Crystal  System  Functional  Remark  Infrared intensity (per cell, field normal to the surface) [km/mol]
SiO2(101) (α-cristobalite, 4.9 single silanols/nm²)  band of the Hf-O stretch of OH bonded to Hf (mixed with the bend of OH bonded to Hf; the lower in wavenumber of 2 such; 2 modes per cell) at the reacting site before the step Hf-O-H* + HfCl4 → Hf-O-HfCl3* + HCl (earlier: HfCl4 binds at O-H and loses Cl as HCl, then H2O replaces the grafted group's Cl with OH, releasing HCl (three times)), 1.6 nm² surface cell  r2SCAN+rVV10  not checked against measurements  13
adsorbate-free Si(100) with tilted dimers in a p(2×2) arrangement  band of the C-C stretch of CH3 bonded to C (mixed with the rock of CH3 bonded to C; the highest in wavenumber of 3 such; 3 modes per cell) at the reacting site after the step Hf(NEtMe)4 → Hf(NEtMe)3* + NEtMe*, 1.2 nm² surface cell  DFT-PBEsol  not checked against measurements; the product may have lower forms  0.3
amorphous InGaZnO4 with 6.9 OH/nm²  band of the bend of OH bonded to Ga (the higher in wavenumber of 2 such; one mode per cell) at the reacting site before the step O-HfCl3* + H2O → O-HfCl2(OH)* + HCl (earlier: HfCl4 binds at O-H and loses Cl as HCl), 1.2 nm² surface cell  DFT-PBEsol  not checked against measurements; one small patch, and a learned potential made the glass; other bonds also changed, which the equation doesn't show  10